Computed values

amorphous HfO2 with 6.7 OH/nm², reaction MoO2Cl2 → MoO2Cl* + Cl* at a full inhibitor layer of ethanol (bound by EtOH + OH* → C2H5O* + H2O; 5.9 per nm²), 1.19 nm² periodic slab, gas held at 10 Pa | transition-state theory on rev-vdW-DF2//r2SCAN+rVV10 (remark: not checked against measurements; one patch of a glass that a learned potential made; with estimated vibrations) | log10(k/s⁻¹) from the adsorbed state at 400 °C: 2.3
clean TiN (100) facet, reaction [C5H7O2]* + MoOCl4 → Cl* + [C5H7O2]MoOCl3* at a full inhibitor layer of acetylacetone (enol) (bound by Hacac → C5H7O2* + ½ H2; 3.4 per nm²), 1.78 nm² periodic slab, gas held at 10 Pa | transition-state theory on optB88-vdW//r2SCAN+rVV10 (remark: not checked against measurements; each molecule is taken to wait as the bound ion; from a constrained structure, not a true saddle; its electronic state is in doubt; the adsorbed precursor is ionized, so this holds only at about one per cell; the top may be a constrained point on the way into the layer; with estimated vibrations) | log10(k/s⁻¹) from the adsorbed state at 400 °C: -6.6
bare Cu(111), reaction MoO2Cl2 → MoO2Cl* + Cl* at a full inhibitor layer of ethanol (bound by EtOH → C2H5O* + ½ H2; 4.7 per nm²), 1.48 nm² cell, gas at 10 Pa | transition-state theory on rev-vdW-DF2//r2SCAN+rVV10 (remark: not checked against measurements; with estimated vibrations) | log10(k/s⁻¹) from the adsorbed state at 400 °C: 13.1
amorphous SiO2 with 4.1 OH/nm², reaction [C2H3O2]* + Hf(NO3)4 → NO3* + [C2H3O2]Hf(NO3)3 at a full inhibitor layer of acetic acid (bound by AcOH + OH* → C2H3O2* + H2O; 3.4 per nm²), 1.45 nm² periodic slab, gas held at 10 Pa | transition-state theory on ωB97M-V//r2SCAN+rVV10 (remark: not checked against measurements; an unconfirmed saddle; one patch of a glass that a learned potential made; the slab has a lower form; with estimated vibrations) | log10(k/s⁻¹) from the adsorbed state at 250 °C: -4.8
amorphous Al2O3 with 7.2 OH/nm², reaction O-H* + Mo(PhEt)2 → O-Mo(PhEt)(PhEt·H)* (Mo(PhEt)2 = bis(ethylbenzene)molybdenum) at a full inhibitor layer of butylphosphonic acid (bound by BuPO3H2 + OH* → PC4H10O3* + H2O; 5.4 per nm²), less one molecule per cell,, 1.11 nm² periodic slab, gas held at 10 Pa | transition-state theory on rev-vdW-DF2//r2SCAN+rVV10 (remark: not checked against measurements; crowded by its periodic images; from a constrained structure, not a true saddle; one patch of a glass that a learned potential made; the reference layer relaxed to a lower form; the slab has a lower form; with estimated vibrations) | log10(k/s⁻¹) from the adsorbed state at 250 °C: -72.5
clean ruthenium (0001) surface, reaction [C8H10N]* + Ru(EtCp)2 → EtCp* + [C8H10N]Ru(EtCp)* (Ru(EtCp)2 = bis(ethylcyclopentadienyl)ruthenium) at a full inhibitor layer of N,N-dimethylaniline (bound by PhNMe2 → C8H10N* + ½ H2; 1.9 per nm²), 1.57 nm² periodic slab, gas held at 10 Pa | transition-state theory on optB88-vdW//r2SCAN+rVV10 (remark: not checked against measurements; a structure isn't fully relaxed; from a constrained structure, not a true saddle; with estimated vibrations) | log10(k/s⁻¹) from the adsorbed state at 250 °C: -48.7
clean tungsten (110) surface, reaction [C2H5O]* + HfCp(NMe2)3 → NMe2* + [C2H5O]Hf(C5H5)(NMe2)2 (HfCp(NMe2)3 = (cyclopentadienyl)tris(dimethylamido)hafnium) at a full inhibitor layer of ethanol (bound by EtOH → C2H5O* + ½ H2; 6.7 per nm²), less one molecule per cell,, 1.48 nm² periodic slab, gas held at 10 Pa | transition-state theory on optB88-vdW//r2SCAN+rVV10 (remark: not checked against measurements; a structure isn't fully relaxed; from a constrained structure, not a true saddle; its electronic state is in doubt; the reference layer relaxed to a lower form; with estimated vibrations) | log10(k/s⁻¹) from the adsorbed state at 250 °C: -32.0
amorphous Si3N4 film surface with NH2 and NH site densities of 4.3 and 4.3 nm⁻², respectively, reaction Ru(dmbd)(CO)3 → Ru(dmbd)(CO)2* + CO (Ru(dmbd)(CO)3 = tricarbonyl(2,3-dimethylbutadiene)ruthenium) at a full inhibitor layer of acetylacetone (enol) (bound by Hacac + NH2* → C5H7O2* + NH3; 3.4 per nm²), less one molecule per cell,, 1.16 nm² periodic slab, gas held at 10 Pa | transition-state theory on rev-vdW-DF2//r2SCAN+rVV10 (remark: not checked against measurements; a higher saddle may lie on the way; a spectator ligand has slipped on or left its metal; from a constrained structure, not a true saddle; its edge-sharing tetrahedra may be unusually reactive; one patch of a glass that a learned potential made; the constraint may raise the top; the slab has a lower form; the true top may be higher; with estimated vibrations) | log10(k/s⁻¹) from the adsorbed state at 250 °C: -22.8
H-capped silicon (100)-(2×1) surface, one H on each atom of the dimers, reaction PCl3 → PCl2* + Cl* (opening one of the surface's Si-Si bonds), 1.18 nm² periodic slab, gas held at 10 Pa | transition-state theory on HSE06-D3(BJ)//r2SCAN+rVV10 (remark: r2SCAN+rVV10 missed its lab check on sticking probabilities; with estimated vibrations) | log10(k/s⁻¹) from the adsorbed state at 250 °C: -2.4
amorphous TiO2 with 4.1 OH/nm², reaction O-H* + Ru(tmm)(CO)3 → O-Ru(CO)3(tmm·H)* (Ru(tmm)(CO)3 = tricarbonyl(trimethylenemethane)ruthenium) at a full inhibitor layer of butanethiol (bound by BuSH + OH* → C4H9S* + H2O; 2.7 per nm²), 1.46 nm² periodic slab, gas held at 10 Pa | transition-state theory on HSE06-D3(BJ)//r2SCAN+rVV10 (remark: not checked against measurements; a higher saddle may lie on the way; a surface atom is drawn up, over an unknown barrier; an unconfirmed saddle; one patch of a glass that a learned potential made; with estimated vibrations) | log10(k/s⁻¹) from the adsorbed state at 250 °C: -4.9
bare Mo(110), reaction Mo(PhEt)2 → Mo(PhEt)* + PhEt* (Mo(PhEt)2 = bis(ethylbenzene)molybdenum) at a full inhibitor layer of butylphosphonic acid (bound by BuPO3H2 → PC4H10O3* + ½ H2; 5.9 per nm²), 1.54 nm² cell, gas at 10 Pa | transition-state theory on rev-vdW-DF2//r2SCAN+rVV10 (remark: not checked against measurements; a structure isn't fully relaxed; a surface atom is drawn up, over an unknown barrier; from a constrained structure, not a true saddle; its electronic state is in doubt; with estimated vibrations) | log10(k/s⁻¹) from the adsorbed state at 250 °C: -72.2
model native oxide of Cu: Cu2O(100), bridging OH coverage 5.6 per nm², reaction Ru(tmm)(CO)3 → Ru(tmm)(CO)2* + CO (Ru(tmm)(CO)3 = tricarbonyl(trimethylenemethane)ruthenium) at a full inhibitor layer of acetylacetone (enol) (bound by Hacac + OH* → C5H7O2* + H2O; 2.8 per nm²), 1.43 nm² periodic slab, gas held at 10 Pa | transition-state theory on optB88-vdW//r2SCAN+rVV10 (remark: not checked against measurements; a higher saddle may lie on the way; from a constrained structure, not a true saddle; the constraint may raise the top; with estimated vibrations) | log10(k/s⁻¹) from the adsorbed state at 250 °C: -18.1